DFT results

We ran DD-r2SCANH on Al substituting for O in tetragonal BaO2 (space group I4/mmm) (1 in 32) (remark: doubtful: the run may have ended in a false, metastable or unconverged electronic or spin state) and found that its theoretical max. energy gap near EF is 2.979 eV and its theoretical HOMO-LUMO energy gap ΔEHL is 0.000 eV.
When scandium substituting for indium (Sc_In) in Bi1 In1 (space group P4/nmm) (1 out of 16) is calculated with HSE06, the electronic density of states near the Fermi level (within about 0.4 eV) is 0.293 states/eV per atom.
We ran r2SCAN on the (10-11) surface of Co2PtNi2 (space group R-3m) (8.9 Å film) and found that its average nearest-neighbour interatomic distance is 2.426 Å, its distance between the top and bottom atomic planes of the slab is 7.880 Å and its min. internuclear distance is 2.354 Å.
When Hg2TeS (space group P1) is calculated with PBEsol, the volume per atom is 26.8 A^3/atom.
When a neutral hydrogen interstitial defect (H_i) in ordered Mg0.5Cd0.5S0.5Se0.5 (space group P3m1) (48 atoms per supercell) is calculated with PBEsol (remark: doubtful), the total magnetic moment per cell is 0.249 μ_B and the largest atomic spin magnetic moment is 0.007 μ_B.
We ran PBEsol on a neutral O vacancy (site 4 of 4) in Gd2Si2O7 (space group P21/c) (44-atom cell) and found that its mean radial displacement of the defect's first coordination shell (positive outward) is -0.211 Å and its maximum atomic displacement in the host lattice is 0.211 Å.
We ran r2SCAN on Zr2CrTi3 (space group P63/mmc) (remark: doubtful: it includes the strain energy of another functional's geometry) and found that its heat of formation is 0.14 eV per atom.
We ran LDA on a (110) slab of Ru5 Ta4 Zn1 (space group P4/mmm) (film thickness 6.7 Å) and found that its WF is 4.70 eV.